{"compound": "La2MgSnN", "space_group": "P4/mmm", "method": "r2SCAN", "electrons per atom (filled shells, La 5d)": 2.0, "band centre from the Fermi level (filled shells, La 5d) [eV]": -2.52, "electrons per atom (filled shells, La 4f)": 0.2, "band centre from the Fermi level (filled shells, La 4f) [eV]": -1.97, "electrons per atom (filled shells, Sn 5s)": 1.4, "band centre from the Fermi level (filled shells, Sn 5s) [eV]": -7.35}
{"compound": "monoclinic Sm2C3N6", "space_group": "C2/m", "method": "HSE06", "remark": "4f levels left out", "computed band gap [eV]": 3.57}
{"compound": "triclinic Sc6CuI10", "space_group": "P-1", "method": "r2SCAN+rVV10", "mean Bader charge (Cu) [e]": -2.54, "mean Bader charge (Sc) [e]": 1.59, "mean Bader charge (I) [e]": -0.70}
{"compound": "trigonal InHgNaCl6", "space_group": "P-31c", "method": "r2SCAN+rVV10", "mean Bader basin volume (Na) [Å³]": 9.4, "mean Bader basin volume (Hg) [Å³]": 19.6, "mean Bader basin volume (In) [Å³]": 13.5, "mean Bader basin volume (Cl) [Å³]": 30.8}
{"compound": "tetragonal PuBa4Cl10", "space_group": "I4/m", "method": "r2SCAN+rVV10", "hole mass (along c) [m_e]": 27}
{"compound": "orthorhombic Pt4NiTa", "space_group": "Cmmm", "method": "r2SCAN", "shear modulus [GPa]": 90.7, "Young's modulus [GPa]": 243, "Poisson ratio": 0.34, "density [g/cm³]": 19, "hydrostatic bulk modulus [GPa]": 257, "universal anisotropy index": 0.49}
{"compound": "orthorhombic Pd8GeBi2", "space_group": "Immm", "method": "r2SCAN", "electrons per atom (filled shells, Pd 4d)": 9.4, "band centre from the Fermi level (filled shells, Pd 4d) [eV]": -2.82, "electrons per atom (filled shells, Ge 4s)": 1.4, "band centre from the Fermi level (filled shells, Ge 4s) [eV]": -9.74, "electrons per atom (filled shells, Ge 4p)": 2.7, "band centre from the Fermi level (filled shells, Ge 4p) [eV]": -4.18}
{"compound": "rhombohedral Fe2LaSrO6", "space_group": "R32", "method": "r2SCAN+U", "electrons per atom (filled shells, La 5d)": 1.1, "band centre from the Fermi level (filled shells, La 5d) [eV]": -3.58, "electrons per atom (filled shells, La 4f)": 0.2, "band centre from the Fermi level (filled shells, La 4f) [eV]": -2.72, "electrons per atom (filled shells, Fe 3d)": 5.6, "band centre from the Fermi level (filled shells, Fe 3d) [eV]": -6.51}
{"compound": "cubic FeMoSb", "space_group": "F-43m", "method": "r2SCAN", "mean Bader basin volume (Mo) [Å³]": 16.3, "mean Bader basin volume (Fe) [Å³]": 12.7, "mean Bader basin volume (Sb) [Å³]": 21.2}
{"compound": "monoclinic GaBa2Si", "space_group": "P2_1/m", "method": "r2SCAN", "plasma frequency [eV]": 1.83, "rms Fermi velocity [×10⁵ m/s]": 2.93, "resistivity times mean free path [×10⁻¹⁶ Ω m²]": 49.0, "lowest plasma frequency [eV]": 0.80, "highest plasma frequency [eV]": 2.38, "resistivity times mean free path along best axis [×10⁻¹⁶ Ω m²]": 30.2}
{"compound": "trigonal IrKCsF6", "space_group": "P312", "method": "r2SCAN", "distance to the next valence band of its spin [eV]": 0.00, "distance to the valence top of the other spin [eV]": 0.29}
{"compound": "hexagonal Sn2Al3MnLa3", "space_group": "P-62m", "method": "r2SCAN", "net magnetic moment [μB/atom]": 0.00}
{"compound": "orthorhombic Zr3As2P", "space_group": "Immm", "method": "r2SCAN", "mean Bader basin volume (Zr) [Å³]": 14.2, "mean Bader basin volume (As) [Å³]": 26.1, "mean Bader basin volume (P) [Å³]": 23.9}
{"compound": "orthorhombic PbBaCs2Sb2", "space_group": "Pmc2_1", "method": "r2SCAN+rVV10", "computed band gap [eV]": 0.52}
{"compound": "Nb2FeAl3", "space_group": "P63/mmc", "method": "r2SCAN", "shear modulus [GPa]": 110, "Young's modulus [GPa]": 268, "Poisson ratio": 0.22, "density [g/cm³]": 5.91, "hydrostatic bulk modulus [GPa]": 158, "universal anisotropy index": 0.00}
{"compound": "SrZn3", "space_group": "Cmcm", "method": "r2SCAN", "wavelength (dip in reflectance) [nm]": 510, "reflectance (dip in reflectance) [%]": 52}
{"compound": "hexagonal Cd2Pr", "space_group": "P6/mmm", "method": "r2SCAN", "interband ε2 (3 eV)": 13, "interband ε2 (5 eV)": 7.2}
{"compound": "Mg4TiPd5", "space_group": "P4/mmm", "method": "r2SCAN", "states at the Fermi level [per eV per atom]": 0.41}
{"compound": "Cs5SbSe4Br2", "space_group": "Amm2", "method": "r2SCAN+rVV10", "mean Bader charge (Cs) [e]": 0.81, "mean Bader charge (Sb) [e]": 1.25, "mean Bader charge (Se) [e]": -0.91, "mean Bader charge (Br) [e]": -0.84}
{"compound": "monoclinic NaZn(CO3)(OH)", "space_group": "Pc", "method": "r2SCAN", "mean Bader basin volume (Na) [Å³]": 8.6, "mean Bader basin volume (Zn) [Å³]": 10.4, "mean Bader basin volume (H) [Å³]": 1.6, "mean Bader basin volume (C) [Å³]": 3.1, "mean Bader basin volume (O) [Å³]": 15.0}
{"compound": "orthorhombic AuLa2N", "space_group": "Pnma", "method": "r2SCAN+rVV10", "plasma frequency [eV]": 1.93, "rms Fermi velocity [×10⁵ m/s]": 2.84, "resistivity times mean free path [×10⁻¹⁶ Ω m²]": 40.2, "lowest plasma frequency [eV]": 1.52, "highest plasma frequency [eV]": 2.45, "resistivity times mean free path along best axis [×10⁻¹⁶ Ω m²]": 28.2}
{"compound": "tetragonal RuNiLa2B2N2", "space_group": "P-4m2", "method": "r2SCAN", "unscreened plasma energy of free electrons [eV]": 3.57, "least unscreened plasma energy over polarisations [eV]": 3.20, "lowest plasmon [eV]": 12.77, "sunlight absorbed by an opaque piece [%]": 54, "daylight through a 10 nm film [%]": 29, "width of hyperbolic range [eV]": 0.00}
{"compound": "rhombohedral TiLa3K3S8", "space_group": "R-3m", "method": "r2SCAN+rVV10", "energy above hull [meV/atom]": 73, "cohesive energy [eV/atom]": 5.00, "density [g/cm³]": 3.24}
{"compound": "tetragonal BiNd2O2", "space_group": "I4/mmm", "method": "r2SCAN", "colour CIELAB (L*)": 53, "colour CIELAB (a*)": 45, "colour CIELAB (b*)": 7, "colour CIELAB (C*)": 46}
{"compound": "hexagonal Al2FeSc6", "space_group": "P-62m", "method": "r2SCAN", "net magnetic moment [μB/atom]": 0.09}
{"compound": "RbSnO(AsO4)", "space_group": "Pna21", "method": "r2SCAN", "volume [Å³/atom]": 15.9}
{"compound": "orthorhombic AuLi2NaO2", "space_group": "Pnnm", "method": "r2SCAN shifted to the HSE06 gap", "refractive index at 589 nm (along a)": 2.07, "refractive index at 589 nm (along b)": 2.13, "refractive index at 589 nm (along c)": 2.25}
{"compound": "orthorhombic Ni2LaSrGe4", "space_group": "Amm2", "method": "r2SCAN", "elastic constant (C44) [GPa]": 57.5, "elastic constant (C55) [GPa]": 65.0, "elastic constant (C66) [GPa]": 45.8}
{"compound": "trigonal Ga2Cr4CN", "space_group": "P-3m1", "method": "r2SCAN", "net magnetic moment [μB/atom]": 0.00}
{"compound": "orthorhombic sulfur tetrabromide", "space_group": "Ama2", "method": "r2SCAN+rVV10", "energy above hull [meV/atom]": 0.0, "cohesive energy [eV/atom]": 1.85, "density [g/cm³]": 3.80}
{"compound": "MnAg2Au", "space_group": "Pmm2", "method": "r2SCAN", "resistivity times mean free path along worst axis [×10⁻¹⁶ Ω m²]": 13.9}
{"compound": "SrCaCdAs2", "space_group": "Cmc21", "method": "r2SCAN+rVV10", "quadrupole coupling size (Ca) [MHz]": 1.25, "highest NQR line (Ca) [MHz]": 0.267, "field gradient Vzz (Cd) [×10²¹ V/m²]": 6.36, "field gradient's asymmetry (Cd)": 0.45}